Computed values

r²SCAN + SOC run on cesium zinc sulfide (Cs6ZnS4) [P63mc, No. 186] finished: valence spin splitting = 0.00 meV, conduction spin splitting = 0.00 meV
r²SCAN + SOC run on C11H11BrO2S [P-1, No. 2] finished: valence spin splitting = 0.00 meV, valence spin splitting coefficient α = 0.00 eV Å, conduction spin splitting = 0.00 meV, conduction spin splitting coefficient α = 0.00 eV Å
r²SCAN + SOC run on Rb2Cd2SeS2 [C2/m, No. 12] finished: valence spin splitting = 0.00 meV, valence spin splitting coefficient α = 0.00 eV Å, conduction spin splitting = 0.00 meV, conduction spin splitting coefficient α = 0.00 eV Å
r²SCAN + SOC run on tetragonal CsAuBr3 perovskite [I4/mmm, No. 139] finished: valence spin splitting = 0.00 meV, valence spin splitting coefficient α = 0.00 eV Å, conduction spin splitting = 0.00 meV, conduction spin splitting coefficient α = 0.00 eV Å
r²SCAN + SOC run on cesium nonachlorodithallate(III) (Cs3Tl2Cl9) [R-3c, No. 167] finished: valence spin splitting = 0.00 meV, valence spin splitting coefficient α = 0.00 eV Å, conduction spin splitting = 0.00 meV, conduction spin splitting coefficient α = 0.00 eV Å
r²SCAN + SOC run on barium rhenium hydride (Ba2ReH7) [Fmm2, No. 42] finished: valence spin splitting = 0.00 meV, valence spin splitting coefficient α = 0.06 eV Å, conduction spin splitting = 28 meV, conduction spin splitting coefficient α = 0.25 eV Å
r²SCAN + SOC run on lanthanum cobalt scandium oxide (La3Co2ScO9) [P-3m1, No. 164] finished: valence spin splitting = 0.00 meV, valence spin splitting coefficient α = 0.00 eV Å, conduction spin splitting = 0.00 meV, conduction spin splitting coefficient α = 0.00 eV Å
r²SCAN + SOC run on CaSn2Se3 [Immm] finished: valence spin splitting = 0.00 meV, valence spin splitting coefficient α = 0.00 eV Å, conduction spin splitting = 0.00 meV, conduction spin splitting coefficient α = 0.00 eV Å
r²SCAN + SOC run on InNpO4(OH)2 [P-1, No. 2] finished: valence spin splitting = 0.00 meV, valence spin splitting coefficient α = 0.00 eV Å, conduction spin splitting = 0.00 meV, conduction spin splitting coefficient α = 0.00 eV Å
r²SCAN + SOC run on Te2Se [R3m] finished: valence spin splitting = 69 meV, conduction spin splitting = 100 meV, conduction spin splitting coefficient α = 1.9 eV Å
r²SCAN + SOC run on cesium barium tantalum sulfide (CsBaTaS4) [P21/m, No. 11] finished: valence spin splitting = 0.00 meV, valence spin splitting coefficient α = 0.00 eV Å, conduction spin splitting = 0.00 meV, conduction spin splitting coefficient α = 0.00 eV Å
r²SCAN + SOC run on KGaCr2O8 [P-3] finished: valence spin splitting = 0.00 meV, valence spin splitting coefficient α = 0.00 eV Å, conduction spin splitting = 0.00 meV, conduction spin splitting coefficient α = 0.00 eV Å
r²SCAN + SOC run on Ag3TaTe2Se2 [Cmm2, No. 35] finished: valence spin splitting = 19 meV, valence spin splitting coefficient α = 0.33 eV Å, conduction spin splitting = 21 meV, conduction spin splitting coefficient α = 0.35 eV Å
r²SCAN + SOC run on C16H26FeSe2Si2 [P-1, No. 2] finished: valence spin splitting = 0.00 meV, valence spin splitting coefficient α = 0.00 eV Å, conduction spin splitting = 0.00 meV, conduction spin splitting coefficient α = 0.00 eV Å
r²SCAN + SOC run on cesium vanadium sulfide (Cs4V2S7) [C2/m, No. 12] finished: valence spin splitting = 0.00 meV, valence spin splitting coefficient α = 0.00 eV Å, conduction spin splitting = 0.00 meV, conduction spin splitting coefficient α = 0.00 eV Å
r²SCAN + SOC run on Cs6H3IBr2 [C2/m, No. 12] finished: valence spin splitting = 0.00 meV, valence spin splitting coefficient α = 0.00 eV Å, conduction spin splitting = 0.00 meV, conduction spin splitting coefficient α = 0.00 eV Å